RuMnSi2 [Pmma]
functional: r2SCAN + SOC
mL(Mn) with spins along the a direction: 0.017 Bohr magnetons
local orbital moment on Mn for spin quantisation along the c axis: 0.019 Bohr magnetons

GaMnCr2N [Pmm2]
functional: r2SCAN + SOC
local orbital moment on Mn for spin quantisation along the c axis: 0.006 Bohr magnetons
mL(Mn) with spins along the a direction: 0.012 Bohr magnetons

Cd(CH4N2S)2(SCN)2·2H2O [P-1], Gd_{Cd}, equilibrated with the crystal's decomposition phases
functional: r2SCAN+rVV10 with HSE06 band edges
midgap formation energy: 1.83 eV

AlGaSr4 [P4/mmm]
functional: r²SCAN
Ga-site Vzz: -2.92 ×10²¹ V/m²
Ga quadrupolar coupling magnitude: 12.1 MHz
highest Ga NQR frequency: 6.04 MHz
Al-site Vzz: -1.29 ×10²¹ V/m²
Al quadrupolar coupling magnitude: 4.56 MHz
highest Al NQR frequency: 1.37 MHz

I4/mmm CaO2(001) on a Pmc2_1 AlGaN2(010) [wurtzite (10-10)] substrate
functional: r2SCAN+rVV10 with HSE06 band edges
remark: this method missed its lab check
ΔEc (CaO2 relative to AlGaN2): 0.59 eV

interface between Zr0.2Ti0.8O2 and GaN
functional: r²SCAN
remark: a learned potential made the glass
dielectric film density: 3.674 g/cm^3
insulator's high-frequency relative permittivity ε∞: 4.590

Ni2Sc2O7 [Fd-3m], N on O's site, site 48f at 0.34 0.12 0.12
functional: r2SCAN with HSE06 band edges
(-/0) CTL below the CBM: 0.04 eV

C6H4BrHgNO2 [C2/c]
functional: r2SCAN+rVV10
EFG asymmetry (N): 0.17
Hg-site Vzz: -20.4 ×10²¹ V/m²
EFG asymmetry (Hg): 0.53

BiSrO3 [R-3]
functional: r²SCAN
Bi quadrupolar coupling magnitude: 67.3 MHz
highest Bi NQR frequency: 11.2 MHz

Cu2AgRb3Br8 [P-3m1]
functional: HSE
size of the largest magnetic moment inside any copper atomic sphere: 0.56 Bohr magnetons

Cd(0001) bonded to B-terminated aluminium diboride-structured TaB2(0001)
functional: r2SCAN+rVV10
work of adhesion (lesser of the work of separation and twice the metal surface energy): 1.02 J/m²

Rh5Sn [Cmmm]
functional: r²SCAN
minimum Drude plasma frequency over polarization directions: 3.48 eV
first (lowest) plasmon energy: 21.66 eV
hyperbolic bandwidth: 0.00 eV